- amorphous oxide with a metal composition of In:Ga:Zn = 10:1:1, In atom (neighbours O at 2.09, 2.17, 2.19, 2.21, 2.25 and 2.30 Å; nearest metal In at 3.12 Å; 2.39 Å from the defect) at interstitial H (charge +1; as a hydroxyl; nearest metals In at 2.4 Å, In at 2.6 Å, In at 2.7 Å, In at 2.8 Å and In at 3.1 Å): LAK on r2SCAN geometries (remark: such values missed their lab check, which had only other elements; a learned potential made the glass) quadrupole coupling C_Q of ¹¹⁵In 116 MHz, field-gradient asymmetry η 0.22
- amorphous In-Ga-O with In:Ga = 2:1, In atom (bonded to 6 O and 1 H; to 6 O without the defect; 1.89 Å from the defect) at an O vacancy holding one H (charge -1; as H on metal; the missing O was bonded to 2 In and 1 Ga; nearest metals Ga at 1.9 Å, In at 2.1 Å, In at 2.3 Å, In at 3.2 Å and Ga at 3.3 Å): HSE06 on r2SCAN geometries (remark: such values missed their lab check, which had only other elements; a learned potential made the glass; metals trap two of the electrons, and in HSE06 such forms are almost never as stable as charge +1) quadrupole coupling C_Q of ¹¹⁵In 191 MHz
- amorphous oxide with a metal composition of In:Ga:Zn = 3:1:1, In atom (with a share of the trapped electrons; neighbours O at 2.14, 2.15, 2.16 and 2.25 Å; nearest metal Zn at 2.55 Å; 2.93 Å from the defect) at interstitial H (charge -1; as a hydroxyl; nearest metals Ga at 2.5 Å, In at 2.7 Å, Ga at 2.7 Å, In at 2.9 Å and Ga at 3.1 Å): HSE06 on r2SCAN geometries (remark: such values missed their lab check, which had only other elements; a learned potential made the glass; it may ionize in a larger cell; metals trap two of the electrons, and in HSE06 such forms are almost never as stable as charge +1; includes a lasting rearrangement of the glass) quadrupole coupling C_Q of ¹¹⁵In -142 MHz, field-gradient asymmetry η 0.16
- amorphous oxide with a metal composition of In:Ga:Zn = 2:3:1, In atom (bonded to 5 O; 3.21 Å from the defect) at an O vacancy holding two H (charge 0; as two H on metals; the missing O was bonded to 1 In and 2 Ga; nearest metals Ga at 2.0 Å, In at 2.1 Å, Ga at 2.5 Å, In at 3.0 Å and Ga at 3.4 Å): LAK on r2SCAN geometries (remark: such values missed their lab check, which had only other elements; a learned potential made the glass) quadrupole coupling C_Q of ¹¹⁵In 143 MHz
- amorphous In-Zn-O with In:Zn = 2:1, In atom (bonded to 5 O; to 6 O without the defect; 2.34 Å from the defect) at an O vacancy holding two H (charge +2; as one H on metal and a hydroxyl; the missing O was bonded to 4 In; nearest metals In at 2.1 Å, In at 2.3 Å, In at 2.3 Å, In at 2.7 Å and Zn at 3.7 Å): DFT-r2SCAN (remark: such values missed their lab check, which had only other elements; a learned potential made the glass) quadrupole coupling C_Q of ¹¹⁵In -146 MHz, field-gradient asymmetry η 0.82
- amorphous oxide with a metal composition of In:Ga:Zn = 3:2:1, In atom (bonded to 5 O; 3.88 Å from the defect) at interstitial H (charge -1; as H on metal; nearest metals Zn at 1.8 Å, In at 1.9 Å, Ga at 2.6 Å, Ga at 3.0 Å and In at 3.0 Å): DFT-r2SCAN (remark: such values missed their lab check, which had only other elements; a learned potential made the glass; usually not the lowest form at this charge) quadrupole coupling C_Q of ¹¹⁵In -131 MHz, field-gradient asymmetry η 0.59
- amorphous In-Zn-O with In:Zn = 1:1, In atom (bonded to 5 O; 3.60 Å from the defect) at an O vacancy (charge 0; the missing O was bonded to 3 In; nearest metals In at 2.0 Å, In at 2.3 Å, In at 2.6 Å, Zn at 3.2 Å and Zn at 3.3 Å): LAK on r2SCAN geometries (remark: such values missed their lab check, which had only other elements; a learned potential made the glass; it may ionize in a larger cell) quadrupole coupling C_Q of ¹¹⁵In -285 MHz
- amorphous oxide with a metal composition of In:Ga:Zn = 4:1:1, In atom (bonded to 6 O at 2.08 to 2.54 Å), defect-free, quenched sample 7: LAK on r2SCAN geometries (remark: such values missed their lab check, which had only other elements; a learned potential made the glass) quadrupole coupling C_Q of ¹¹⁵In 202 MHz
- amorphous In-Zn oxide (In:Zn = 5:1), In atom (bonded to 4 O; 3.32 Å from the defect) at interstitial H (charge +1; as a hydroxyl; nearest metals In at 2.6 Å, In at 2.8 Å, In at 2.9 Å, In at 2.9 Å and In at 3.1 Å): LAK on r2SCAN geometries (remark: such values missed their lab check, which had only other elements; a learned potential made the glass) quadrupole coupling C_Q of ¹¹⁵In 183 MHz
- a-InGaZnO4 at a low density of 5.24 g/cm³, In atom (bonded to 4 O; 3.17 Å from the defect) at an O vacancy with one H 3.1 Å away (charge -1; as H on metal; the missing O was bonded to 1 In, 2 Ga and 1 Zn; the metals nearest to the vacant site are Zn at 1.6 Å, In at 2.0 Å, Ga at 2.3 Å, In at 3.2 Å and Ga at 3.4 Å): HSE06 on r2SCAN geometries (remark: such values missed their lab check, which had only other elements; a learned potential made the glass; it may ionize in a larger cell; metals trap two of the electrons, and in HSE06 such forms are almost never as stable as charge +1) quadrupole coupling C_Q of ¹¹⁵In 259 MHz
- amorphous oxide with a metal composition of In:Ga:Zn = 2:1:2, In atom (with a share of the trapped electrons; neighbours O at 2.19, 2.19, 2.25 and 2.29 Å; nearest metal In at 2.85 Å; 1.97 Å from the defect) at an O vacancy holding one H (charge -1; as H on metal; the missing O was bonded to 2 In and 2 Zn; nearest metals In at 2.0 Å, Zn at 2.0 Å, In at 2.1 Å, Zn at 2.3 Å and Ga at 3.4 Å): LAK on r2SCAN geometries (remark: such values missed their lab check, which had only other elements; a learned potential made the glass; it may ionize in a larger cell; metals trap two of the electrons, and in HSE06 such forms are almost never as stable as charge +1) quadrupole coupling C_Q of ¹¹⁵In 228 MHz, field-gradient asymmetry η 0.82
- amorphous oxide with a metal composition of In:Ga:Zn = 2:1:3, In atom (bonded to 5 O at 2.14 to 2.16 Å), defect-free, quenched sample 5: r2SCAN with semicore states (remark: such values missed their lab check, which had only other elements; a learned potential made the glass) quadrupole coupling C_Q of ¹¹⁵In 263 MHz
- amorphous In-Ga-O with In:Ga = 3:1, In atom (bonded to 5 O; 2.90 Å from the defect) at interstitial H (charge +1; as a hydroxyl; nearest metals In at 2.4 Å, In at 2.4 Å, In at 2.8 Å, In at 2.9 Å and In at 2.9 Å): DFT-r2SCAN (remark: such values missed their lab check, which had only other elements; a learned potential made the glass) quadrupole coupling C_Q of ¹¹⁵In -97 MHz, field-gradient asymmetry η 0.81
- amorphous In-Ga-Zn oxide (In:Ga:Zn = 1:2:1), In atom (bonded to 6 O at 2.12 to 2.61 Å), defect-free, quenched sample 7: r2SCAN with semicore states (remark: such values missed their lab check, which had only other elements; a learned potential made the glass) quadrupole coupling C_Q of ¹¹⁵In 353 MHz